| formula | space group | method | remark | result |
|---|---|---|---|---|
| CuHPO4 | R-3 | r2SCAN meta-GGA | - | highest lattice vibrational frequency 3378 cm^-1; highest Γ-point LO phonon wavenumber 3378 cm^-1; average phonon frequency ⟨ω⟩ 648 cm^-1; equivalent Debye temperature for the first phonon frequency moment 1244 K; largest gap in the vibrational density of states (VDOS) 2098 cm^-1; vibrational energy at 0 K 120.6 meV per atom |
| O₅Ta₂ | Pbam | r2SCAN meta-GGA | - | highest lattice vibrational frequency 1029 cm^-1; highest Γ-point LO phonon wavenumber 1025 cm^-1; average phonon frequency ⟨ω⟩ 376 cm^-1; equivalent Debye temperature for the first phonon frequency moment 722 K; largest gap in the vibrational density of states (VDOS) 144 cm^-1; vibrational energy at 0 K 70.0 meV per atom |
| B₂Ge₂O₅ | P1 | r2SCAN meta-GGA | - | highest lattice vibrational frequency 1418 cm^-1; highest Γ-point LO phonon wavenumber 1418 cm^-1; average phonon frequency ⟨ω⟩ 522 cm^-1; equivalent Debye temperature for the first phonon frequency moment 1001 K; largest gap in the vibrational density of states (VDOS) 130 cm^-1; vibrational energy at 0 K 97.1 meV per atom |
| double perovskite La₂LiO₆Os | - | r2SCAN meta-GGA | - | highest lattice vibrational frequency 709 cm^-1; average phonon frequency ⟨ω⟩ 320 cm^-1; equivalent Debye temperature for the first phonon frequency moment 614 K; largest gap in the vibrational density of states (VDOS) 26 cm^-1; vibrational energy at 0 K 59.5 meV per atom; c_v at 298 K 0.349 J/(g K) |
| Mn₂Te₆Ti | C2/m | r²SCAN+rVV10 | - | highest lattice vibrational frequency 252 cm^-1; average phonon frequency ⟨ω⟩ 123 cm^-1; equivalent Debye temperature for the first phonon frequency moment 235 K; largest gap in the vibrational density of states (VDOS) 0 cm^-1; vibrational energy at 0 K 22.8 meV per atom; c_v at 298 K 0.234 J/(g K) |
| Zr3O3N2 | Cm | r2SCAN meta-GGA | - | highest lattice vibrational frequency 849 cm^-1; highest Γ-point LO phonon wavenumber 849 cm^-1; average phonon frequency ⟨ω⟩ 373 cm^-1; equivalent Debye temperature for the first phonon frequency moment 715 K; largest gap in the vibrational density of states (VDOS) 0 cm^-1; vibrational energy at 0 K 69.3 meV per atom |
| CuGeInS₄ | I-4 | r2SCAN meta-GGA | - | highest lattice vibrational frequency 397 cm^-1; highest Γ-point LO phonon wavenumber 397 cm^-1; average phonon frequency ⟨ω⟩ 211 cm^-1; equivalent Debye temperature for the first phonon frequency moment 404 K; largest gap in the vibrational density of states (VDOS) 60 cm^-1; vibrational energy at 0 K 39.1 meV per atom |
| CoH₆LiRb₂ | P-3m1 | r2SCAN meta-GGA | - | highest lattice vibrational frequency 1745 cm^-1; average phonon frequency ⟨ω⟩ 717 cm^-1; equivalent Debye temperature for the first phonon frequency moment 1376 K; largest gap in the vibrational density of states (VDOS) 443 cm^-1; vibrational energy at 0 K 133.4 meV per atom; c_v at 298 K 0.523 J/(g K) |
| InPd₂Pu₂ | P4/mbm | r2SCAN meta-GGA | - | highest lattice vibrational frequency 157 cm^-1; average phonon frequency ⟨ω⟩ 86 cm^-1; equivalent Debye temperature for the first phonon frequency moment 165 K; largest gap in the vibrational density of states (VDOS) 21 cm^-1; vibrational energy at 0 K 16.0 meV per atom; c_v at 298 K 0.150 J/(g K) |
| Ag₆F₁₂Ti | R-3 | r2SCAN meta-GGA | may be too low, without LO-TO splitting | highest lattice vibrational frequency 589 cm^-1 |
| HHoO | F-43m | r2SCAN meta-GGA | - | highest lattice vibrational frequency 1231 cm^-1; highest Γ-point LO phonon wavenumber 1231 cm^-1; average phonon frequency ⟨ω⟩ 555 cm^-1; equivalent Debye temperature for the first phonon frequency moment 1065 K; largest gap in the vibrational density of states (VDOS) 559 cm^-1; vibrational energy at 0 K 103.3 meV per atom |
| CrF₆Fe | R-3 | r²SCAN+U | - | highest lattice vibrational frequency 667 cm^-1; highest Γ-point LO phonon wavenumber 667 cm^-1; average phonon frequency ⟨ω⟩ 316 cm^-1; equivalent Debye temperature for the first phonon frequency moment 606 K; largest gap in the vibrational density of states (VDOS) 55 cm^-1; vibrational energy at 0 K 58.7 meV per atom |
| AgAlLa₂Te₅ | Cmc2₁ | r²SCAN+rVV10 | - | highest lattice vibrational frequency 356 cm^-1; highest Γ-point LO phonon wavenumber 356 cm^-1; average phonon frequency ⟨ω⟩ 112 cm^-1; equivalent Debye temperature for the first phonon frequency moment 214 K; largest gap in the vibrational density of states (VDOS) 119 cm^-1; vibrational energy at 0 K 20.8 meV per atom |
| ilmenite-type CdGeO₃ | - | r2SCAN meta-GGA | - | highest lattice vibrational frequency 709 cm^-1; average phonon frequency ⟨ω⟩ 365 cm^-1; equivalent Debye temperature for the first phonon frequency moment 700 K; largest gap in the vibrational density of states (VDOS) 16 cm^-1; vibrational energy at 0 K 67.8 meV per atom; c_v at 298 K 0.404 J/(g K) |
| Cu₂Mg₁₁O₁₃ | C2/m | r2SCAN meta-GGA | - | highest lattice vibrational frequency 701 cm^-1; average phonon frequency ⟨ω⟩ 381 cm^-1; equivalent Debye temperature for the first phonon frequency moment 731 K; largest gap in the vibrational density of states (VDOS) 0 cm^-1; vibrational energy at 0 K 70.8 meV per atom; c_v at 298 K 0.809 J/(g K) |
| Se₇TeZn₈ | F-43m | r2SCAN meta-GGA | - | highest lattice vibrational frequency 242 cm^-1; highest Γ-point LO phonon wavenumber 242 cm^-1; average phonon frequency ⟨ω⟩ 150 cm^-1; equivalent Debye temperature for the first phonon frequency moment 287 K; largest gap in the vibrational density of states (VDOS) 0 cm^-1; vibrational energy at 0 K 27.8 meV per atom |
| BaGePt | P2₁3 | r2SCAN meta-GGA | - | highest lattice vibrational frequency 232 cm^-1; average phonon frequency ⟨ω⟩ 118 cm^-1; equivalent Debye temperature for the first phonon frequency moment 226 K; largest gap in the vibrational density of states (VDOS) 84 cm^-1; vibrational energy at 0 K 22.0 meV per atom; c_v at 298 K 0.179 J/(g K) |
| tetradymite-type Bi₂SeTe₂ | - | r²SCAN+rVV10 | - | highest lattice vibrational frequency 160 cm^-1; highest Γ-point LO phonon wavenumber 158 cm^-1; average phonon frequency ⟨ω⟩ 89 cm^-1; equivalent Debye temperature for the first phonon frequency moment 171 K; largest gap in the vibrational density of states (VDOS) 0 cm^-1; vibrational energy at 0 K 16.6 meV per atom |
| eta-AuSn₄ | Ccce | r2SCAN meta-GGA | - | highest lattice vibrational frequency 137 cm^-1; average phonon frequency ⟨ω⟩ 83 cm^-1; equivalent Debye temperature for the first phonon frequency moment 158 K; largest gap in the vibrational density of states (VDOS) 0 cm^-1; vibrational energy at 0 K 15.4 meV per atom; c_v at 298 K 0.183 J/(g K) |
| SrFe3(PO4)3 | Imma | r²SCAN+U | - | highest lattice vibrational frequency 1166 cm^-1; highest Γ-point LO phonon wavenumber 1159 cm^-1; average phonon frequency ⟨ω⟩ 463 cm^-1; equivalent Debye temperature for the first phonon frequency moment 889 K; largest gap in the vibrational density of states (VDOS) 230 cm^-1; vibrational energy at 0 K 86.1 meV per atom |
| Ag2InGaTe4 | I-4 | r²SCAN+rVV10 | - | highest lattice vibrational frequency 208 cm^-1; highest Γ-point LO phonon wavenumber 208 cm^-1; average phonon frequency ⟨ω⟩ 110 cm^-1; equivalent Debye temperature for the first phonon frequency moment 210 K; largest gap in the vibrational density of states (VDOS) 21 cm^-1; vibrational energy at 0 K 20.4 meV per atom |
| Al₂GeO₆Sr | C2/c | r2SCAN meta-GGA | - | highest lattice vibrational frequency 958 cm^-1; highest Γ-point LO phonon wavenumber 958 cm^-1; average phonon frequency ⟨ω⟩ 425 cm^-1; equivalent Debye temperature for the first phonon frequency moment 816 K; largest gap in the vibrational density of states (VDOS) 94 cm^-1; vibrational energy at 0 K 79.1 meV per atom |
| C5H12ClNO2 | P21 | r²SCAN+rVV10 | - | highest lattice vibrational frequency 3276 cm^-1; highest Γ-point LO phonon wavenumber 3276 cm^-1; average phonon frequency ⟨ω⟩ 1252 cm^-1; equivalent Debye temperature for the first phonon frequency moment 2402 K; largest gap in the vibrational density of states (VDOS) 1259 cm^-1; vibrational energy at 0 K 232.9 meV per atom |
| CaCrP2O7 | P-1 | r²SCAN+U | - | highest lattice vibrational frequency 1232 cm^-1; highest Γ-point LO phonon wavenumber 1232 cm^-1; average phonon frequency ⟨ω⟩ 486 cm^-1; equivalent Debye temperature for the first phonon frequency moment 932 K; largest gap in the vibrational density of states (VDOS) 186 cm^-1; vibrational energy at 0 K 90.4 meV per atom |